Computed values

crystal & space group & case & functional & remark & result \\
\hline
BeMgTe$_{4}$Zn$_{2}$ & P3m1 & (11$\bar{2}$0) surface plane, thickness t = 8.5 Å & HISS & doubtful: it includes the strain energy of another functional's geometry & surface energy 0.25 J/m² \\
CaK$_{2}$O$_{4}$Sn & P2/m & V$_{Sn}^{×}$ defect, 32-atom simulation cell & r²SCAN & - & mean outward shift of the defect site's first shell of neighbours 0.411 Å; largest shift of a host atom 0.492 Å \\
AsF$_{6}$H$_{2}$LiO & Imma & V$_{Li}^{×}$ defect, 44-atom simulation cell & DD-RSH-CAM & - & computed widest gap near the Fermi level 5.539 eV; computed gap between filled and empty levels 4.043 eV; net spin moment of the cell 1 μB \\
Ag$_{2}$IrY$_{3}$ & P$\bar{3}$m1 & (10$\bar{1}$0) surface plane, thickness t = 12.8 Å & vdW-DF-C09 & - & density of states within about 0.2 eV of the Fermi level 0.734 states/eV per atom \\
GeSn$_{2}$Te$_{4}$ & C2/m & - & AM05 & - & density of states within about 0.4 eV of the Fermi level 0.395 states/eV per atom \\
Co$_{7}$Fe & Fm$\bar{3}$m & Al$_{Fe}$ defect, 1/4 substitution & GGA-PBEsol & - & substitution energy -0.87 eV \\
CoHfO$_{8}$Sr$_{4}$ & Cmmm & - & AK13 & - & largest spin moment on one atom 0.911 μB \\
BiGeTe$_{3}$ & P$\bar{3}$1m & Se$_{Te}$ defect, 1/18 substitution & optB88-vdW & doubtful: it includes the strain energy of another functional's geometry & substitution energy -0.26 eV \\
NiRhY$_{3}$ & P2$_{1}$/m & (010) surface plane, thickness t = 3.9 Å & HISS & - & computed band gap 0.00 eV \\
As$_{3}$SeTe$_{4}$Y$_{8}$ & R$\bar{3}$m & V$_{As}^{×}$ defect, 32-atom supercell, referenced to the pure elements & LDA & doubtful: it includes the strain energy of another functional's geometry & formation energy 4.51 eV \\
KMnF$_{3}$ (potassium manganese fluoride) & - & (100)-oriented film, t ≈ 9 Å, outermost F atoms replaced with H & r²SCAN & - & largest spin moment on one atom 4.413 μB \\
OTi$_{3}$Zn$_{2}$ & P4$_{1}$32 & (001) surface plane, thickness t = 8.4 Å & WC & doubtful: it includes the strain energy of another functional's geometry & surface energy 2.48 J/m² \\